formula  case  functional  remark  result
gas-phase reaction e + Fe(CO)₅ → CO⁺ + Fe(CO)₄ + 2e  -  B2GP-PLYP-D3(BJ)//ωB97X-D3(BJ)  this method's mean absolute error is over its lab check's limit; the double hybrid and the other functionals disagree; a ground state's spin is unsure; spin-contaminated  thermochemical reaction threshold ΔE(0 K) 17.39 eV
lone silver (Ag) atom on free-standing pristine monolayer 1H-WSe₂, lattice stretched 6% in both in-plane directions  at the saddle point for penetration through the sheet  r2SCAN+rVV10  -  E_def(sheet) 3.75 eV
gaseous Sn(CH2Ph)Cl3  name: (benzyl)trichlorotin  ωB97X-D3(BJ)  -  E_ZPE 3.362 eV
the reaction CH2N* → HCN* + H* on Si-terminated IrSi(011) (axes b < a < c)  -  rev-vdW-DF2  not checked against measurements  Δ_rE for separately adsorbed species 0.03 eV
formation of NH₂NH* and H* from N₂H₄* on the Mo(110) slab with Cp preadsorbed at a surface density of 1.7 nm⁻²  supercell area of 1.75 nm²  harmonic transition-state theory on optB88-vdW//rev-vdW-DF2  the same calculation in rev-vdW-DF2 missed its lab check on clean surfaces' barriers; any barrier to entering the layer is left out  log10 of the reactive sticking probability at 300 °C, assuming no blocking by the layer 0.0
bare NiAl(110) surface  C atom (in CH3Zn; bonded to 3 H and Zn) of reacted ZnMe2 (split into CH3Zn (on Al and Ni) and CH3 (on Al and Ni)), at a coverage of 1.08/nm²  PBEsol ΔSCF on r2SCAN+rVV10 geometries  its lab check passed, but had no case like this; other products may be lower; the hole is probably overscreened in this small cell  Fermi-referenced C 1s XPS binding energy calibrated to a single measured peak 283.34 eV
cubic diamond (carbon)  niobium substitutional, q = -1, S = 2/2, without phonon–carrier scattering, n_def = 1×10²⁰ cm⁻³  r2SCAN + T-matrix and Boltzmann transport  this method missed its lab check on dopants that give free carriers; leaves out scattering by the defect's spin or reorientation  κ_lat at 300 K with the defects modeled as pure mass disorder 558 W/m-K; κ_L (300 K, defect IFC perturbation only) 645 W/m-K
pair of neutral Mg and Cu atoms in vacuum  lowest-energy state found, with respect to the isolated atoms  scalar-relativistic CCSD(T)  not checked against measurements  interaction energy at a separation of 1.6 Å 3.805 eV; interaction energy at a separation of 1.8 Å 1.194 eV; interaction energy at a separation of 2 Å -0.061 eV; interaction energy at a separation of 2.2 Å -0.600 eV